Simulation summary

According to EAM (force field), Co4 Ni3 Pt1 [R3m, rhombohedral] has a lowest optical phonon at the zone centre (negative if imaginary) of 41.00 cm⁻¹. According to PET-OMat-S (machine-learned potential), Au5 Cu6 Pt1 [Immm, orthorhombic] has a lowest optical phonon at the zone centre (negative if imaginary) of 62.54 cm⁻¹. According to PET-OMAD-S (machine-learned potential), Al1 Au1 Ca1 [P4/nmm, tetragonal] has a lowest optical phonon at the zone centre (negative if imaginary) of 71.78 cm⁻¹. At the GGA-PBEsol level, Nb4 Ru1 Ta5 [P4/mmm, tetragonal] shows a lowest optical phonon at the zone centre (negative if imaginary) of 43.15 cm⁻¹.